Computed values

Formula, Symmetry, Case, Method, Result
In4Sb3I3, "P2/m, #10", "-2.25% (001) biaxial strain, out-of-plane dimension fixed", PBEsol, D(E_F) 0.304 states/eV per atom; strain energy 5.611 meV/atom; avg. in-plane stress (+ = tension) -1.313 GPa
intermetallic ScCu2, "P6/mmm, #191", under 3 GPa, r2SCAN, lowest Γ-point phonon frequency excluding acoustic modes (imaginary reported as negative) 116.6 cm^-1